DFT results

## Sr2Pt2Al3 in C2/m, (001) surface, 19.4 Å film
DFT-PBEsol results
γ_surf: 1.14 J/m^2

## CaZnSbH in R-3m, No. 166, (11-20)-oriented surface, 10.8 Å film
hybrid DFT (HSE06) results
γ_surf: 0.50 J/m^2

## ScVAu4 in P4/mmm, (101) surface, 12.8 Å film
PET-OMat-S (machine-learned potential) results
γ_surf: 1.45 J/m^2

## MgZn₂S₃ in Imm2, No. 44, (010)-oriented surface, 11.6 Å film
DFT-PBEsol results
γ_surf: 0.52 J/m^2

## Nb3W2Mo in P4mm, (110) surface, 9.0 Å film
hybrid DFT (HSE06) results
remark: doubtful: it includes the strain energy of another functional's geometry
γ_surf: 2.94 J/m^2

## Ga₅N₂PAs₂ in R3m, No. 160, (11-20)-oriented surface, 7.3 Å film
DFT-PBEsol results
γ_surf: 0.35 J/m^2

## Rb₂VCl₃F in Immm, No. 71, (100)-oriented surface, 6.3 Å film
hybrid DFT (HSE06) results
remark: not the ground state
γ_surf: 0.30 J/m^2

## Ge₄S₂SeTe in R3m, No. 160, (11-20)-oriented surface, 5.9 Å film
hybrid DFT (HSE06) results
γ_surf: 0.26 J/m^2

## TiSe2 in Fd-3m, (001) surface, 5.0 Å film
HISS results
remark: doubtful: it includes the strain energy of another functional's geometry
γ_surf: 0.36 J/m^2

## ZnInNO in Pmc21, (010) surface, 5.8 Å film
hybrid DFT (HSE06) results
remark: doubtful: the cells may differ in a second way, such as a distortion that only some of them made, so their differences needn't come from the stated change
γ_surf: 0.50 J/m^2

## Mg₂AuAg in Fm-3m, No. 225, (110)-oriented surface, 4.6 Å film
SevenNet-l3i5 (machine-learned potential) results
γ_surf: 0.67 J/m^2

## Pt6Ni5Al in C2/m, (100) surface, 6.5 Å film
EAM (force field) results
γ_surf: 2.40 J/m^2

## La2NiGa6 in Fm-3m, (110) surface, 9.4 Å film
MACE-MPA-0 (machine-learned potential) results
γ_surf: 0.93 J/m^2

## Nb₂Cu in P4/nmm, No. 129, (001)-oriented surface, 9.0 Å film
PET-OMat-S (machine-learned potential) results
γ_surf: 2.51 J/m^2

## CaMn4Ge6 in I-42m, (001) surface, 13.1 Å film
DFT-PBEsol results
γ_surf: 1.52 J/m^2

## Au₅Al in P-62m, No. 189, (10-10)-oriented surface, 4.3 Å film
DFT (r2SCAN) results
remark: doubtful: it includes the strain energy of another functional's geometry
γ_surf: 0.99 J/m^2

## MoRuNi in P21/m, (010) surface, 10.6 Å film
BEEF-vdW results
remark: doubtful: it includes the strain energy of another functional's geometry
γ_surf: 2.48 J/m^2

## MgCu₅ in C2/m, No. 12, (100)-oriented surface, 7.8 Å film
r²SCAN+D3(BJ)-ATM results
remark: doubtful: it includes the strain energy of another functional's geometry
γ_surf: 2.01 J/m^2

## ScFeIrRh in F-43m, No. 216, (110)-oriented surface, 8.7 Å film
BLYP results
remark: doubtful: it includes the strain energy of another functional's geometry
γ_surf: 1.27 J/m^2

## Y5SnS4 in I4/m, (100) surface, 13.3 Å film
MACE-MPA-0 (machine-learned potential) results
γ_surf: 0.75 J/m^2

## SnGe₂SeTe₂ in Cm, No. 8, (010)-oriented surface, 8.3 Å film
DFT-PBEsol results
γ_surf: 0.28 J/m^2

## Sc₆RuCo in I4/mmm, No. 139, (100)-oriented surface, 11.1 Å film
AM05 results
remark: doubtful: it includes the strain energy of another functional's geometry
γ_surf: 1.48 J/m^2

## Fe₃Ga₂ in R-3m, No. 166, (10-11)-oriented surface, 6.7 Å film
hybrid DFT (HSE06) results
remark: doubtful: it includes the strain energy of another functional's geometry
γ_surf: 1.21 J/m^2

## Pd₃Au₄Cu in C2/m, No. 12, (010)-oriented surface, 4.0 Å film
PET-MAD-S 1.6 (machine-learned potential) results
γ_surf: 1.37 J/m^2